When Lu3NiGa2In3 (P-62m, hexagonal) is calculated with PBEsol, the near-Fermi-level density of states (DOS, window half-width ≈ 0.4 eV) is 0.302 states/eV per atom.
We ran PBEsol on Ti2Ni3PdSi2Ge2 (C2) and found that its near-Fermi-level density of states (DOS, window half-width ≈ 0.4 eV) is 0.687 states/eV per atom and its excess enthalpy over a mechanical mixture of I4mm TiNi2SiGe and I4mm TiPd2SiGe is 12.60 meV per atom.
We ran HSE06 on the (11-20) surface of Ir2Co3Ag (P3m1) (8.0 Å film) and found that its WF is 4.3 eV.
When ScIn3S6 (P2_1/m, monoclinic) is calculated with HSE06, the calculated minimum direct band gap is 2.349 eV.
We ran r2SCAN on Y3LuSc4In4O2 (Amm2, orthorhombic) and found that its mean nearest-neighbour (NN) separation for lutetium is 2.546 Å.
When Sc5In4Ga (P4/mmm, tetragonal) is calculated with HSE06, the calculated band gap Eg is 0.0 eV.
We ran HSEsol on a neutral platinum self-interstitial in Pt7PdGe2Si6 (Pm, monoclinic) (32-site supercell) and found that its near-Fermi-level density of states (DOS, window half-width ≈ 0.4 eV) is 0.199 states/eV per atom.
We ran r2SCAN on the (1 0 0) surface of USbSe (P4/nmm, tetragonal) (4.1 Å thin film) and found that its EA is 4.4 eV.